Computed values

1. Ag5Zn2Ga4 (C2/m): DFT (PBEsol) (remark: without LO-TO splitting) maximum zone-center phonon frequency (no LO-TO splitting) 195 cm⁻¹
2. La3Co3Bi (P63/m): SevenNet-l3i5 (machine-learned potential) (remark: without LO-TO splitting) maximum zone-center phonon frequency (no LO-TO splitting) 290 cm⁻¹
3. La3AuS6 (P-1): SevenNet-0 (machine-learned potential) (remark: without LO-TO splitting) maximum zone-center phonon frequency (no LO-TO splitting) 314 cm⁻¹
4. In6Ti5 (Immm): PET-OMat-S (machine-learned potential) (remark: without LO-TO splitting) maximum zone-center phonon frequency (no LO-TO splitting) 231 cm⁻¹
5. RhTeBr (C2/m): PET-OMAD-S+D3(BJ) (machine-learned potential) (remark: doubtful: it relaxed to a cell whose proportions differ from the given one's by over 8%; without LO-TO splitting) maximum zone-center phonon frequency (no LO-TO splitting) 253 cm⁻¹
6. As5BGa2In2 (R3m): PET-MAD-S 1.6 (machine-learned potential) (remark: without LO-TO splitting) maximum zone-center phonon frequency (no LO-TO splitting) 623 cm⁻¹
7. CCrTi (R3m): MACE-MPA-0 (machine-learned potential) (remark: without LO-TO splitting) maximum zone-center phonon frequency (no LO-TO splitting) 519 cm⁻¹
8. Br3PbTl (Cmcm): DFT (PBEsol) (remark: without LO-TO splitting) maximum zone-center phonon frequency (no LO-TO splitting) 142 cm⁻¹